First-principles data

At the PBE+D3(BJ) level, W2Mo2S3Se5 (space group P3m1) (-0.75% biaxial strain in the (0001) plane) shows a hole mass (harmonic mean over directions) of 1.113 m_e, an energy relative to the unstrained cell of 1.757 meV/atom and a mean in-plane stress, positive in tension of -1.885 GPa.
According to PBE, YGaAl2N4 (space group P3m1) (-3% uniaxial strain along [0001]) has an energy relative to the unstrained cell of 9.069 meV/atom and a uniaxial stress, positive in tension of -7.196 GPa.
According to PBE+D3(BJ), MoCrO5S (space group Pm) has a lowest optical phonon at the zone centre (negative if imaginary) of 41.10 cm⁻¹.
According to r2SCAN, chalcopyrite BeSnAs2 (space group I-42d) has a volume of 22 Å³ per atom.
According to r2SCAN, TiRuO3 (space group R3c) (uniaxial strain ε = +1% along [0001]) has a calculated smallest direct gap of 0.570 eV.
According to LDA, Mo2SSe3 (space group P3m1) (biaxially strained by +3% in the (0001) plane, cell otherwise fixed) has a calculated band gap of 0.4 eV.
At the GFN1-xTB (tight binding) level, W2Mo2Se7Te (space group P3m1) shows a lowest optical phonon at the zone centre (negative if imaginary) of 13.75 cm⁻¹.
At the PBE level, In2Ga2Al3P7 (space group I-4m2) shows a volume of 23 Å³ per atom.
At the PBE level, In6AlN7 (space group C2/m) shows a formation energy of 0.2 eV per atom.
According to PBE, Mo2Ru2CP3 (space group P3m1) has a formation energy of -0.2 eV per atom.
According to PBE, CsCl-type CoSi has a net magnetic moment of 0.3 μB per atom.
According to PBE, Rb4FeSbCl12 (space group P4/mmm) (-2% biaxial strain in the (001) plane) has a density of states within about 0.4 eV of the Fermi level of 0.203 states/eV per atom, a spin polarisation near the Fermi level of 31.94 %, a largest spin moment on one atom of 3.860 μB, an energy relative to the unstrained cell of 1.641 meV/atom and a mean in-plane stress, positive in tension of -0.339 GPa.